First-principles data

At the HSE06 level, P_Si-N_O in α-quartz silica (charge +1, spin 1/2, about C1 symmetry, nucleus: O with 1 P at 1.53 Å and 1 Si at 1.68 Å, 2.67 Å from the atom with the most spin) shows a smallest-magnitude principal value of the ¹⁷O hyperfine tensor of -0.58 MHz, an oxygen-17 hyperfine interaction tensor eigenvalue with the middle absolute value of 2.31 MHz, a ¹⁷O principal hyperfine coupling constant (largest in magnitude) of 3.11 MHz and a core contribution to the ¹⁷O Fermi contact term of 0.43 MHz.
According to r2SCAN+rVV10//rev-vdW-DF2, CCHCHCCHC* on O-precovered Ru(0001), 9.8 O nm⁻² (A = 1.02 nm²) (remark: the same calculation in rev-vdW-DF2 missed its lab check on clean surfaces) has a reaction energy of formation from gaseous CH4 and gaseous H2 of 8.33 eV and an E_ads − E_ads(clean surface), positive if weaker of 2.42 eV.